GaN with an a-Si0.7Hf0.3O1.71N0.19 overlayer by r²SCAN with hybrid band edges (remark: a learned potential made the glass) → valence band offset (hole barrier) 1.114 eV
GaN with an a-Dy2Sr2O5 overlayer by r²SCAN with hybrid band edges (remark: a learned potential made the glass; 4f levels left out) → valence band offset (hole barrier) 0.598 eV
W3La on amorphous HfO2 by r²SCAN with HSE06 band edges (remark: a learned potential made the glass; doubtful) → p-type Schottky barrier height 4.535 eV
a-ZrO2/Cu3W interface by r²SCAN with HSE06 band edges (remark: a learned potential made the glass; doubtful) → p-type Schottky barrier height 3.872 eV
a-ZrO2/crystalline Mo3W interface, with 2 interfacial O atoms per nm² by r²SCAN with HSE06 band edges (remark: a learned potential made the glass; doubtful) → p-type Schottky barrier height 3.969 eV
GaN with an a-Hf0.8B0.2O1.38N0.35 overlayer by r²SCAN with hybrid band edges (remark: a learned potential made the glass) → valence band offset (hole barrier) 0.274 eV
amorphous La0.6Ta0.4O1.9 on GaN by r²SCAN with hybrid band edges (remark: a learned potential made the glass) → valence band offset (hole barrier) 0.847 eV
crystalline Hf3Ti on amorphous HfSiO4 with 7 O/nm² between them by r²SCAN with HSE06 band edges (remark: a learned potential made the glass; doubtful) → p-type Schottky barrier height 4.858 eV
a-ZrO2/crystalline Hf3MoC4 interface, with 2 interfacial O atoms per nm² by r²SCAN with HSE06 band edges (remark: a learned potential made the glass; doubtful) → p-type Schottky barrier height 3.025 eV
4H-SiC with an a-Al0.7Ta0.3O1.54N0.17 overlayer by r²SCAN with hybrid band edges (remark: a learned potential made the glass) → valence band offset (hole barrier) 2.303 eV
a-HfO2/crystalline BeNi interface by r²SCAN with HSE06 band edges (remark: a learned potential made the glass; doubtful) → p-type Schottky barrier height 3.806 eV
GaN with an a-Al0.9Be0.1O1.24N0.14 overlayer by r²SCAN with hybrid band edges (remark: a learned potential made the glass) → valence band offset (hole barrier) 1.165 eV
a-Al2O3/crystalline W3HfN4 interface, with 4.5 interfacial O atoms per nm² by r²SCAN with HSE06 band edges (remark: a learned potential made the glass; doubtful) → p-type Schottky barrier height 3.415 eV
amorphous Dy0.7Ta0.3O1.31N0.33 on 4H-SiC by r²SCAN with hybrid band edges (remark: a learned potential made the glass; 4f levels left out) → valence band offset (hole barrier) 1.334 eV
a-Al2O3/crystalline W3TiN4 interface, with 7 interfacial O atoms per nm² by r²SCAN with HSE06 band edges (remark: a learned potential made the glass; doubtful) → p-type Schottky barrier height 2.608 eV
a-ZrO2/Pt3Ni interface by r²SCAN with HSE06 band edges (remark: a learned potential made the glass; doubtful) → p-type Schottky barrier height 2.937 eV